Simulation summary

tetragonal MnFe6Co [I4/mmm] was studied in DFT-PBEsol (remark: doubtful: it includes the strain energy of another functional's geometry), where its relative energy vs. the P4/mmm ordering with 0% heteroatomic pairs equals 11.84 meV atom⁻¹.